At the RPBE ΔSCF on r2SCAN+rVV10 geometries level, an O atom (bonded to C, and to Al of the surface) of intact adsorbed COS on bare, unpassivated (110) RuAl (coverage 1.00 per nm²) (remark: not checked against measurements; at best metastable, as a reacted form is lower) shows a core-level O 1s binding-energy shift (relative to O bonded to C in gaseous COS, after adding the adsorbate-free surface's work function) of -5.30 eV.

According to PBEsol ΔSCF on r2SCAN+rVV10 geometries, a surface O atom (bonded to Ga, and to C of the adsorbate; 0.3 Å below the adsorbate-free surface's top heavy atom) beside reacted CF2 (split into CF (on Ga and O) and F (on Ga and Zn)) on clean amorphous InGaZnO4 surface (coverage 0.86 per nm²) (remark: its lab check passed, but had no case like this; one small patch, and a learned potential made the glass; other products may be lower; less sure, as electrons probably drifted into a level that the hole pulls down) has a core-level O 1s binding energy (from the vacuum level of the adsorbate-free surface, calibrated to one measured line) of 539.72 eV and a core-level O 1s binding-energy shift (relative to the substrate's own line) of 3.63 eV.